Computed values

Formula & Symmetry & Method & Remark & Result \\
\hline
TlMg4Mn6O15 & R32 & r2SCAN+U shifted to the HSE06 gap & - & refractive index in the long-wavelength limit 2.40; high-frequency dielectric constant 5.75; real refractive index (589 nm) 2.84; long-wavelength Δn 0.040; birefringence at 589 nm 0.144; threshold energy for direct absorption of 1 per micrometer 2.29 eV \\
Al$_2$Zn$_2$Au$_3$ & #12 & r2SCAN meta-GGA & metallic, and in good metals electrons carry most of the heat & K/μ 4.21; longitudinal sound velocity 3.74 km/s; transverse elastic wave velocity v$_t$ 1.59 km/s; mean acoustic wave velocity 1.79 km/s; T$_{Debye}$ 208 K; κ$_L$,min 0.58 W/(m K) \\
In$_2$ErTlBr$_6$ & #146 & r2SCAN+rVV10 shifted to the HSE06 gap & - & refractive index in the long-wavelength limit 2.10; high-frequency dielectric constant 4.42; real refractive index (589 nm) 2.21; long-wavelength Δn 0.047; birefringence at 589 nm 0.046; V-number 14 \\
Cm$_2$Tl$_3$Pb$_3$ & #47 & r2SCAN meta-GGA & - & Tl 6p orbital occupancy per atom 1.7; thallium 6p band centre (filled states only, Fermi level at zero) -2.88 eV; Pb 6s orbital occupancy per atom 1.6; lead 6s band centre (filled states only, Fermi level at zero) -8.38 eV; Pb 6p orbital occupancy per atom 2.3; lead 6p band centre (filled states only, Fermi level at zero) -2.47 eV \\
Y$_8$As$_3$PSe$_3$ & #166 & r2SCAN+rVV10 & - & heat of formation -1.84 eV per atom \\
Pd5Ag2Bi2 & C2/m & r2SCAN meta-GGA & - & computed band gap in the presence of spin-orbit coupling 0.00 eV \\
SrTeBr$_6$ & #12 & r2SCAN+rVV10 & - & volume 34.8 Å³/atom \\
Mn$_3$CaCl$_8$ & #166 & r2SCAN+U+rVV10 & - & conduction-band effective mass 2.40 m0 \\
Cs2Cu2ThSe4 & C2/m & r2SCAN meta-GGA & - & r2SCAN-calculated gap in the absence of spin-orbit effects 1.05 eV \\
Ga$_3$Cu$_2$Ba & #63 & r2SCAN meta-GGA & metallic, and in good metals electrons carry most of the heat & K/μ 1.56; longitudinal sound velocity 4.45 km/s; transverse elastic wave velocity v$_t$ 2.62 km/s; mean acoustic wave velocity 2.90 km/s; T$_{Debye}$ 326 K; κ$_L$,min 0.77 W/(m K) \\
CdMnH2F8 & C2/m & r2SCAN+U+rVV10 & - & electron effective mass along the c axis 3.2 m0; b-axis electron effective mass 4.2 m0 \\
GaNi$_9$Fe$_2$ & #123 & r2SCAN meta-GGA & - & density of electronic states at ε$_F$ 0.49 per eV per atom \\
SnAu$_5$Ag$_6$ & #71 & r2SCAN meta-GGA & - & density of electronic states at ε$_F$ 0.26 per eV per atom \\
Al$_3$Hf$_3$N & #227 & r2SCAN meta-GGA & - & CIELAB lightness 73; CIELAB a* (+ red, − green) -1; b* (CIELAB color) -1; CIE 1976 a,b chroma 2 \\
CuBiSrTe$_3$ & #11 & r2SCAN+rVV10 shifted to the HSE06 gap & - & computed onset energy in excess of the band gap E$_g$ 0.58 eV; threshold energy for direct absorption of 10 per micrometer 2.32 eV; direct contribution to the absorption coefficient at 589 nm 4.5 per μm; ideal solar conversion efficiency of a 0.5 micron thick PV cell without phonon-assisted absorption 18.5 % \\
Pr2NCl3 & Ibam & r2SCAN meta-GGA & 4f levels left out & band-gap shift per unit pressure -67.6 meV/GPa; computed ∂E$_g$/∂(ln V) 3.28 eV; bulk modulus (K) 48.5 GPa \\
Mn$_2$Fr$_3$O$_8$ & #166 & r2SCAN+U & - & abs(m$_{spin}$) on Mn (SOC) 0.49 Bohr magnetons; spin contribution to the total magnetic moment with SOC 1.00 μB per formula unit \\
Y$_8$AsP$_3$Te$_4$ & #166 & r2SCAN+rVV10 & - & elastic shear modulus 50.4 GPa; Young's modulus (Y) 124 GPa; Poisson ratio 0.23; theoretical density 5.56 g/cm^3; bulk modulus (K) 77.6 GPa; A^U 0.81 \\
GaCuZr & #44 & r2SCAN meta-GGA & - & ρ × λ (worst axis) 23.2 ×10⁻¹⁶ Ω m² \\
C24H34N2O12 & P-1 & r2SCAN+rVV10 & - & computed VBM–CBM gap 2.18 eV \\
MnEuOSe & #36 & r2SCAN meta-GGA & - & O 2p orbital occupancy per atom 5.0; normalized first moment of the occupied O 2p projected density of states about the VBM -5.52 eV; Se 4p orbital occupancy per atom 4.8; normalized first moment of the occupied Se 4p projected density of states about the VBM -4.27 eV \\
SnIn$_4$S$_7$ & #7 & r2SCAN+rVV10 & - & mean In Bader volume 18.7 Å^3; mean Sn Bader volume 31.5 Å^3; mean S Bader volume 31.4 Å^3 \\
In$_3$CuCa$_2$ & #25 & r2SCAN meta-GGA & - & density of electronic states at ε$_F$ 0.33 per eV per atom \\
Rh$_2$Nb$_6$Ta & #12 & r2SCAN meta-GGA & - & average QTAIM charge of Ta 0.57 e; average QTAIM charge of Nb 0.37 e; average QTAIM charge of Rh -1.40 e \\
TiK₂RbCl₆ & P1 & r2SCAN+U+rVV10 & - & saturation magnetic polarisation J$_s$ 0.038 T \\
Al$_2$Au$_2$AgLa & #164 & r2SCAN meta-GGA & - & N(E$_F$) including spin-orbit coupling 0.46 per eV per atom \\
MnCuGeS$_4$ & #74 & r2SCAN with spin–orbit coupling & - & orbital moment μ$_L$ of Cu for spins parallel to the c axis 0.009 Bohr magnetons; m$_{orb}$(Cu) for M ∥ a 0.007 Bohr magnetons \\
Ca3Ga2Si3O12 & Ia-3d & r2SCAN meta-GGA & - & shortest Si–O distance 1.65 Å; shortest Ga–O distance 1.99 Å; shortest Ca–O distance 2.34 Å \\
GeMoTe$_6$ & #12 & r2SCAN+rVV10 & - & heat of formation -0.07 eV per atom \\
C$_{12}$H$_8$INO$_2$ & #43 & r2SCAN+rVV10 & - & elastic stiffness constant C$_{44}$ 2.3 GPa; elastic stiffness constant C$_{55}$ 0.6 GPa; elastic stiffness constant C$_{66}$ 4.7 GPa \\
Mo$_2$TaTi & #123 & r2SCAN meta-GGA & - & bulk elastic modulus 209 GPa \\
Al$_2$Au$_3$Ti$_4$ & #12 & r2SCAN meta-GGA & - & elastic stiffness constant C$_{11}$ 164 GPa; elastic stiffness constant C$_{12}$ 116 GPa; elastic stiffness constant C$_{13}$ 114 GPa; elastic stiffness constant C$_{22}$ 243 GPa; elastic stiffness constant C$_{23}$ 61.7 GPa; elastic stiffness constant C$_{33}$ 182 GPa \\